First-principles data

Within r²SCAN, the Cl-N pair (Cl on Cu's site and interstitial N) in Cu in Fm-3m (108-site supercell, 3.84 Å apart, sharing 1 host neighbour, N beside 6 Cu) (remark: not checked against measurements) is found to have a binding energy (positive if they attract) of 0.016 eV.
GaEt3 adsorbed on bare α-Al2O3(0001) (non-dissociative adsorption, θ = 0.73 nm⁻²) was studied in r²SCAN+rVV10 (remark: at best metastable, as a reacted form is lower in r2SCAN+rVV10), where its net Bader charge on the adsorbate equals -0.10 e and its vacuum level shift on adsorption equals -0.45 eV.
Within rev-vdW-DF2, the surface reaction SiBr(ads) → Br(ads) + Si(ads) on Si-terminated C54-phase TiSi2(111) (remark: not checked against measurements; the surface itself rearranges) is found to have a reaction energy (each species adsorbed separately) of -0.06 eV.
AsH3(ads) on freestanding ML-MoS2 (non-dissociative adsorption, θ = 0.72 nm⁻²) was studied in rev-vdW-DF2//r²SCAN+rVV10 (remark: not checked against measurements), where its adsorption energy (negative if bound) equals -0.19 eV.
A vacant tungsten site at a stacking fault lying in the (110) plane of tungsten disilicide in I4/mmm, #139 (rigid-body shift (1/4)[1-11]) was studied in r²SCAN, where its relaxation volume (far from the fault) equals -2.9 Å³.
Within HISS, O-site N in amorphous In-Ga mixed oxide ([In]:[Ga] = 1:2) (on a threefold O site with Ga neighbors at 1.86, 1.87 and 2.06 Å in the pristine host, Fermi energy at the conduction band edge, with respect to ½N2 and ½O2) (remark: a learned potential made the glass; not checked against measurements, and a related check on crystals missed; one site in one model) is found to have a formation energy (charge +1) of 6.53 eV and a formation energy (charge -1) of 3.56 eV.
Within ωB97M-V/C-PCM//B3LYP-D4, wet-chemical oxidation of the Si-H bond in SiH2F-H with aqueous PAA (peracetic acid) (stepwise oxidative pathway, 1 M etchant, 3 added explicit waters) (remark: this method missed its lab check; the change with temperature is unreliable) is found to have a log10 of the Eyring rate per bond in s⁻¹ (80 °C, 1 mol/L of etchant) of -2.9.
Within LAK on r²SCAN geometries, F-43m 3C-SiC with As impurities filling 3.12% of the C sites (N_As = 1.5×10²¹ cm⁻³) (periodic charge-neutral doping, pristine r2SCAN lattice constants, SOC not included) (remark: the same calculation in HSE06 missed its lab check; the Fermi level is uncertain) is found to have a Fermi level above the valence band edge of 2.449 eV.
Within ωB97M-V//r²SCAN+rVV10, the reaction O-H* + (O)2Hf(C5H5)(NMe2)* → (O)3Hf(C5H5)* + HNMe2 (later ligand exchange; following O-H* + HfCp(NMe2)3 → O-Hf(C5H5)(NMe2)2* + HNMe2 and then O-H* + O-Hf(C5H5)(NMe2)2* → (O)2Hf(C5H5)(NMe2)* + HNMe2; the grafted Hf is bonded to two O of the surface) on OH-covered a-SiO2 with 4.1 OH nm⁻² (1.45 nm² slab cell) (remark: r2SCAN+rVV10 missed its lab check on barriers; a lower path may exist; may be largely strain; one patch of a glass that a learned potential made) is found to have an activation barrier of 2.35 eV and a reverse barrier (from the adsorbed products) of 3.57 eV.
As on Ga's site near the interface of Al2O3 on As-terminated In0.5Ga0.5As(001) (8.4 Å into the In0.5Ga0.5As from interface 2, the lower As-terminated (001) face of In0.5Ga0.5As against Al2O3, at a site bonded to 4 As) was studied in r²SCAN (remark: one site in one model; shallow levels aren't counted), where its stable charge across the gap of In0.5Ga0.5As equals 1 e.
gaseous [W(OH)5]2 was studied in PBE0-D3(BJ) (remark: a ground state's spin is unsure), where its energy of the broken-symmetry singlet relative to the triplet equals -0.3 kJ/mol.
Within r²SCAN, nickel monosilicide in Pnma, #62 (structure type MnP, b < a < c, biaxial tension with εxx = εyy and σzz = 0, z ⊥ (010)) (remark: not well converged with the k-mesh, so an early peak may not be real) is found to have a mean in-plane true stress (at 20% biaxial strain) of -0.90 GPa.
Within harmonic transition-state theory on RPBE//rev-vdW-DF2, the surface reaction AlF(ads) + H(ads) → Al(ads) + HF(ads) on Al-terminated Al3Ta(110) (remark: a lower path, on which other bonds change too, may exist) is found to have a log10 of the forward rate constant in s⁻¹ (200 °C, per site at unit coverages) of -3.7, a log10 of the forward rate constant in s⁻¹ (300 °C, per site at unit coverages) of -0.8, a log10 of the forward rate constant in s⁻¹ (400 °C, per site at unit coverages) of 1.2 and a log10 of the backward rate constant in s⁻¹ (300 °C, per site at unit coverages) of 8.1.
Within ωB97M-V with measured sublimation enthalpies, the deposition of solid Ru from Ru(CH2CHCHCH2)(CO)3 vapor and 3/4 equiv of gaseous CH3CH(CH3)OH with 3/4 CH3C(CH2)OH, 1/4 CH2CHCHCH2 and 3 CH2CO as gas-phase byproducts (remark: this method missed its lab check) is found to have a reaction enthalpy at 298 K of 2.91 eV.
Ge on Zr's site next to interstitial O in monoclinic ZrO2 in P21/c (charge +2, on the O site with 3 Zr at 2.05 to 2.16 Å, atom: Zr with 8 O at 2.06 to 2.34 Å, 2.3 Å from the defect) was studied in PBEsol ΔSCF on r²SCAN geometries (remark: such values missed their lab check, which had only other elements), where its core-level Zr 3d binding-energy shift (relative to the perfect crystal) equals 0.50 eV.
the ionization of aqueous H2S to HS⁻ and H⁺ (ligand, in any protonation state: sulfide) was studied in ωB97M-V/SMD//B3LYP-D4 with 12 explicit outer waters (remark: the method's mean absolute error on like measurements is 1.1 log units), where its pKa at 25 °C equals 5.5 and its standard Gibbs energy of reaction at 25 °C equals 31.4 kJ/mol.
H bound to the Zr vacancy in zirconium disilicide in Cmcm, #63 (H coordinated by 1 Si and 1 Zr, vacancy formation energy included, H referenced to H2 gas and removed Zr to elemental Zr) was studied in r²SCAN (remark: not checked against measurements; it has a very soft mode at the vacancy, so its vibrations are rough), where its solution energy (with zero-point energy) equals 4.18 eV.
Within B3LYP-D4/C-PCM, the second reaction intermediate of Si–N bond cleavage by H2O, assisted by H2SO4, in the Si(NH2)2(OH)-NHSiH3 cluster model of silicon nitride in water (3 further explicit waters, etchant at 1 mol/L, its parts already together, associative path; at this point: adduct) is found to have a Si-N distance (bond to the leaving group) of 1.722 Å.
Within PBEsol on r²SCAN geometries, the recoil ejection of SiF from the surface of Si(100)-(2×1), with one F on each dimer atom (kick 25° from the outward normal at a random open azimuth to the group SiF as a whole, which has 3 Si-Si bonds to the surface and whose Si lies 1.51 Å below the highest atom, 1.18 nm² cell at 0 K) (remark: the same calculation in r2SCAN missed its lab check on differences between elements' cohesive energies) is found to have a frozen-atom removal energy (to take neutral SiF far away with every atom frozen) of 6.13 eV.
Within r²SCAN+rVV10, the etch reaction InF3(s) + 3 HI(g) → InI3(g) + 3 HF(g) of InF3 in its bulk form in R-3c is found to have an overall reaction energy per atom removed of 0.78 eV.
An O atom (bonded to 2 Ga and 1 Zn at 1.82 to 1.99 Å) in low-density non-crystalline InGaZnO4 (mass density 4.75 g/cm³) (non-defective cell, melt-quench realization 3) was studied in r²SCAN with semicore states (remark: such values missed their lab check; a learned potential made the glass), where its quadrupole coupling C_Q of ¹⁷O equals 4.92 MHz.
the reaction Ni(CH2CHCH2)Cp(g) + 6 SiH2I2(g) → NiSi2(s) + CpH(g) + 4 SiHI3(g) + CH3CHCH2(g) + 3 H2(g) was studied in CCSD(T) with measured sublimation enthalpies and rev-vdW-DF2's formation energy of the solid, where its reaction enthalpy at 298 K equals -2.11 eV.
wurtzite-type GaN with calcium substituted on 12.5% and zirconium on 12.5% of the cation sites (fully relaxed Ga36Ca6Zr6N48 supercell, one special quasi-random structure) was studied in HSE (remark: not checked against measurements), where its lattice constant a equals 3.323 Å and its lattice constant c equals 5.257 Å.
Within RPBE, interstitial B (B_i) diffusion in face-centered cubic platinum (path: the lowest for long-range travel) is found to have a migration barrier of 1.17 eV.
Within one-shot HSE06 on r²SCAN+rVV10 orbitals and geometries, the 6-cation-layer rutile (P42/mnm) TiO2(101) slab in vacuum (2×1 supercell, 2 NH3 adsorbed on each surface per 50 Å² cell) (remark: not checked against measurements; sensitive to the arrangement of H) is found to have a change in ionisation energy from the bare film (from the bulk band edge, mean of both faces) of -2.27 eV.
Within r²SCAN+rVV10, a parallel bilayer of BN midway between Ab Bc and Ab Ca stacking (under +4% biaxial strain, stacking listed bottom to top, anions in uppercase) (remark: not checked against measurements) is found to have an energy relative to Ab Bc stacking of 5.38 meV per unit cell and an interlayer spacing between the facing atomic planes of 3.340 Å.
Within ωB97M-V//ωB97X-D3(BJ), gaseous VOF2⁻ (triplet, anion of: difluorooxovanadium) (remark: the singlet is spin-contaminated, so the true gap may differ much) is found to have an electronic energy of the singlet relative to the triplet of 0.25 eV.
HCl-mediated Ge–O bond scission in the GeO2 model cluster GeF3-OGe(OH)3 in water (3 extra explicit H2O, [preassociated etchant] = 1 M, associative mechanism) was studied in ωB97M-V/C-PCM//B3LYP-D4 (remark: this method missed its lab check), where its Gibbs energy of the fourth intermediate relative to the separated reactants (adduct, 25 °C) equals -22.0 kJ/mol, its Gibbs energy of the fifth transition state relative to the separated reactants (Ge-O breaks, 25 °C) equals -11.6 kJ/mol and its Gibbs energy of the product complex relative to the separated reactants (25 °C) equals -22.1 kJ/mol.
the elementary step CH3CH* → CH3* + CH* on the Ru/Si-terminated (110) surface of RuSi in the CsCl structure type was studied in harmonic transition-state theory on r²SCAN+rVV10//rev-vdW-DF2 (remark: the same calculation in rev-vdW-DF2 missed its lab check on barriers), where its log10 of the forward rate constant in s⁻¹ (200 °C) equals 0.6, its log10 of the forward rate constant in s⁻¹ (300 °C) equals 2.8, its log10 of the forward rate constant in s⁻¹ (400 °C) equals 4.3 and its log10 of the backward rate constant in s⁻¹ (300 °C, per site at unit coverages) equals 4.9.
Within r²SCAN ΔSCF on r²SCAN+rVV10 geometries, an In atom (in C2H6In; bonded to 2 C, and to 2 O of the surface) of the adsorbed product of the step O-H* + InMe3 → O-InMe2* + CH4 on hydroxylated (0001) surface of wurtzite ZnO with 5.6 bridging OH groups per nm² (adsorbate coverage of 0.92 per nm²) (remark: not checked against measurements; the slab has an unscreened polarization field; the product may have lower forms) is found to have a core-level In 3d5/2 binding-energy shift (relative to In bonded to 3 C in gaseous InMe3) of -3.15 eV, an initial-state part of the In 3d5/2 shift (relative to In bonded to 3 C in gaseous InMe3) of -1.94 eV and a final-state (screening) part of the In 3d5/2 shift (relative to In bonded to 3 C in gaseous InMe3) of -1.21 eV.
CNH adsorbed on N-terminated ε-TaN(10-11) was studied in rev-vdW-DF2 (remark: this method missed its lab check), where its formation energy (against CH4(g), NH3(g) and H2(g)) equals 0.58 eV.
the gas-phase dissociative electron attachment e⁻ + BuPO3H2 → CH3CH2CH2CH2PO2OH⁻ + H (parent molecule: butylphosphonic acid) was studied in CCSD(T)//ωB97X-D3(BJ) (remark: not checked against measurements), where its thermochemical threshold energy at 0 K equals 0.78 eV.